{"formula": "PtSe2", "sg": "R-3m", "xc": "r2SCAN", "theoretical density [g cm⁻³]": 8.15, "decomposition energy (negative if stable) [meV per atom]": -113, "atomization energy per atom [eV atom⁻¹]": 4.04, "lab value": "PtSe2 (P-3m1): density 9.53 g/cm³"}